* AlCrTa₆ (Pm3̄): r²SCAN colour CIELAB (L*) 83, colour CIELAB (a*) 3, colour CIELAB (b*) 4, colour CIELAB (C*) 5
* Ga₄Ag₃Mg₂ (C2/m): r²SCAN colour CIELAB (L*) 90, colour CIELAB (a*) 2, colour CIELAB (b*) 0.00, colour CIELAB (C*) 2
* Ga₃PtSc₂ (Fmmm): r²SCAN colour CIELAB (L*) 78, colour CIELAB (a*) -1, colour CIELAB (b*) 3, colour CIELAB (C*) 4
* BaCaRh2N2 (P-4m2): r²SCAN colour CIELAB (L*) 71, colour CIELAB (a*) 13, colour CIELAB (b*) -2, colour CIELAB (C*) 14
* Ag₄CaAs₂ (R3̄m): r²SCAN colour CIELAB (L*) 76, colour CIELAB (a*) -2, colour CIELAB (b*) 6, colour CIELAB (C*) 6
* La₃GeSe₂ (Immm): r²SCAN+rVV10 colour CIELAB (L*) 61, colour CIELAB (a*) -1, colour CIELAB (b*) -2, colour CIELAB (C*) 2
* dhcp Al: r²SCAN colour CIELAB (L*) 97, colour CIELAB (a*) 0.00, colour CIELAB (b*) 0.00, colour CIELAB (C*) 0.00
* BaCaN (P3m1): r²SCAN+rVV10 colour CIELAB (L*) 55, colour CIELAB (a*) 1, colour CIELAB (b*) -5, colour CIELAB (C*) 5
* Pd₈La₂B (Amm2): r²SCAN colour CIELAB (L*) 80, colour CIELAB (a*) -2, colour CIELAB (b*) 4, colour CIELAB (C*) 4
* Ir9In5B4 (P-62m): r²SCAN colour CIELAB (L*) 77, colour CIELAB (a*) 2, colour CIELAB (b*) 5, colour CIELAB (C*) 5
* IrRuY₂ (P4/mmm): r²SCAN colour CIELAB (L*) 72, colour CIELAB (a*) 1, colour CIELAB (b*) 8, colour CIELAB (C*) 8
* GaZnHfSc (P4mm): r²SCAN colour CIELAB (L*) 82, colour CIELAB (a*) 1, colour CIELAB (b*) 5, colour CIELAB (C*) 5
* Y6Ru5Pd (Immm): r²SCAN colour CIELAB (L*) 73, colour CIELAB (a*) 4, colour CIELAB (b*) 8, colour CIELAB (C*) 9
* Bi₂Sc₂Ba₂S (I4/mmm): r²SCAN+rVV10 colour CIELAB (L*) 66, colour CIELAB (a*) 1, colour CIELAB (b*) 0.00, colour CIELAB (C*) 1
* HfRhIrPt (Pmmm): r²SCAN colour CIELAB (L*) 73, colour CIELAB (a*) 8, colour CIELAB (b*) -9, colour CIELAB (C*) 12
* Ga₄AuPd (I4₁/amd): r²SCAN colour CIELAB (L*) 80, colour CIELAB (a*) 10, colour CIELAB (b*) -5, colour CIELAB (C*) 12